Simulation summary

CuPN₂ [I-42d]; RPA@r²SCAN; formation energy -0.21 eV atom⁻¹
SiGeO4 [P1]; DFT (PBEsol) (remark: without LO-TO splitting); highest Γ-point phonon frequency 1086 1/cm
Ba₄PIBr₄ [Cm]; r2SCAN meta-GGA (remark: doubtful); reciprocal of the direction-averaged inverse hole effective mass 3.073 m_e
Rb₄Li₄TeSe₃ [I4mm]; r2SCAN meta-GGA; highest Γ-point phonon frequency of the simulation cell 361.8 1/cm; alloy formation enthalpy from the P4/nmm parent compounds RbLiTe and RbLiSe 10.91 meV/atom
Cu₃BiS₄ [I-42m], on the lattice of Cu3SbS4; HISS; calculated VBM–CBM gap 0.00 eV
CaMg₅P₄ [P-3m1], +2.4% biaxial strain in the (0001) plane; DFT (PBEsol); lowest zone-center optical phonon frequency (negative if imaginary) 87.97 1/cm; average ε_∞ 8.892; n_avg (long-wavelength limit, mean over directions) 2.982; refractive index difference n_e − n_o 0.086
Y3Co2Ga [P4/mmm], -2.25% biaxial strain in the (001) plane, other dimensions held; r2SCAN meta-GGA; nearest-neighbor distance averaged over all atoms 2.918 Å; minimum first-shell distance around Y 2.877 Å; first-shell Y bond distance (max.) 3.373 Å
CsBeAs [P-6m2]; AFQMC; cohesive energy per atom 2.888 eV atom⁻¹